Computed values

We ran r2SCAN-D4//ωB97X-D3(BJ) on the gas-phase dissociation RuCpMe(CO)2 → RuCp(CO)2 + CH3 (remark: not checked against measurements) and found that its bond dissociation energy at 0 K is 2.17 eV.

When the reaction Ru(acac)(CO)* → Ru(acac)* + CO* on Ru/Si-terminated CsCl-type RuSi(110) (acac: acetylacetonate) is calculated with RPBE//rev-vdW-DF2 (remark: this method puts whole depositions too far uphill), the surface reaction energy ΔE, each adsorbate in its own cell is -0.34 eV.

When t-phase HfO2 (P42/nmc) with 6.25% Ba (cation-site basis) and 3.12% compensating O vacancies (O-site basis) (stress-free, one quasi-random Hf30Ba2O62 cell) is calculated with HSE06 on r2SCAN+rVV10 geometries (remark: not checked against measurements; the tetragonal cell is distorted, and is tetragonal only on average), the calculated band gap E_g (counting any defect levels) is 5.9 eV.

We ran LC-ωPBE-D3(BJ)/SMD//B3LYP-D4 on the Si-O bond-breaking step in the wet etch of Si(OH)3-OHf(OH)3 (cluster model of Hf silicate) by aqueous F⁻ (3 further explicit waters, etchant at 1 mol/L, associative path) (remark: this method missed its lab check; the change with temperature is unreliable; the metal has fewer neighbors than in many solids, so may react far more easily than its film; the metal may hold too few waters; forms with a further bridge, which can be much lower, were left out) and found that its per-bond log10 TST rate (rate in s⁻¹) for 1 M etchant at T = 80 °C is 3.2.

When the Mn + Cd system (two neutral atoms in free space) (lowest electronic state found, relative to the separate atoms) is calculated with scalar-relativistic MP2 (remark: not checked against measurements), the E_int at R = 1.4 Å is 30.06 eV, the E_int at R = 1.5 Å is 20.68 eV, the E_int at R = 1.6 Å is 14.37 eV, the E_int at R = 1.8 Å is 7.296 eV, the E_int at R = 2 Å is 3.542 eV and the E_int at R = 2.2 Å is 1.702 eV.

We ran r2SCAN+rVV10 on a 3-atom Mn cluster on TiN(111), with a full layer of NH in the places of the next N (remark: an idealized termination; this method missed its lab check; reactions weren't searched for, so a lower one may exist) and found that its ΔE (surface-bond-breaking vs lowest-energy intact configuration) is -0.98 eV.

We ran optB88-vdW//rev-vdW-DF2 on CH2CO* + O* -> CHCO* + OH* on Pt (111) (remark: not checked against measurements) and found that its surface reaction energy ΔE, each adsorbate in its own cell is 0.03 eV.

When AlH2(CH3) adsorbed on Al-terminated Al3Ti(110) is calculated with rev-vdW-DF2, the nearest-neighbour distance from adsorbate Al to surface Al is 2.65 Å, the d(Al_ads–Ti_surf), shortest is 2.80 Å, the d(H_ads–Al_surf), shortest is 1.73 Å, the intramolecular Al–C bond length of the adsorbed species is 1.97 Å, the intramolecular C–H bond length of the adsorbed species is 1.10 Å and the intramolecular Al–H bond length of the adsorbed species is 1.82 Å.

When the Ca + Mn system (two neutral atoms in free space) (lowest electronic state found, relative to the separate atoms) is calculated with scalar-relativistic MP2 (remark: not checked against measurements), the E_int at R = 0.25 Å is 5921.2 eV, the E_int at R = 0.3 Å is 3842.2 eV, the E_int at R = 0.35 Å is 2573.9 eV, the E_int at R = 0.4 Å is 1790.6 eV, the E_int at R = 0.45 Å is 1294.0 eV and the E_int at R = 0.5 Å is 965.6 eV.

We ran PBEsol on HSE06 geometries on substitutional beryllium in Si (charge -1, spin 1/2, about C3v symmetry, nucleus: Si with 4 Si at 2.36 Å, 7.6 Å from the atom with the most spin, mean of 3 alike) (remark: probably depends on the cell's size; the isotropic part lacks core polarization) and found that its isotropic ²⁹Si hyperfine parameter A_iso is -1.68 MHz and its anisotropic HF interaction constant b for ²⁹Si (defined by A∥ = a + 2b) is -1.21 MHz.

We ran HSE06 on r2SCAN geometries on an O atom (bonded to 2 In and 1 Ga at 1.84 to 2.18 Å) in amorphous phase of In-Ga-Zn-O with 2:1:1 cation stoichiometry (defect-free, quenched sample 6) (remark: such values missed their lab check; a learned potential made the glass) and found that its ¹⁷O NMR quadrupolar coupling parameter C_Q is 5.69 MHz.

When the gas-phase reaction Cr(C2H4)(CO)5 → Cr(C2H4)(CO)4 + CO is calculated with PBE0-D3(BJ), the reactant Cr-C distance to the leaving group is 1.887 Å, the summed Wiberg-Mayer bond order to the departing ligand is 0.79, the reciprocal of the compliance constant of the bond that breaks is 230 N/m, the Bader charge of the leaving ligand in the reactant is -0.22 e and the vertical electronic dissociation energy (unrelaxed fragments) is 177 kJ mol⁻¹.